Simulation summary

| compound | symmetry | theory | remark | result |
|---|---|---|---|---|
| AgVF$_6$ | No. 12 | PBEsol | - | cell parameter a 9.551 Å; unit cell dimension b 5.855 Å; c lattice constant 5.546 Å |
| Ti5Cu3 | Im-3m | WC | doubtful: the average over energy may be far from the value at the Fermi level itself, and can even change the other way | density of electronic states g(E) within roughly 0.4 eV on either side of the Fermi level 1.545 states/eV per atom |
| Pt$_5$Ag$_3$ | No. 12 | HSE06 | - | density of electronic states g(E) within roughly 0.4 eV on either side of the Fermi level 0.616 states/eV per atom |
| Ti$_3$Rh$_6$Sn$_2$Ge | No. 71 | HSE06 | - | density of electronic states g(E) within roughly 0.4 eV on either side of the Fermi level 0.264 states/eV per atom; formation energy referenced to the I4/mmm phases of TiRh$_2$Sn and TiRh$_2$Ge 5.486 meV atom⁻¹ |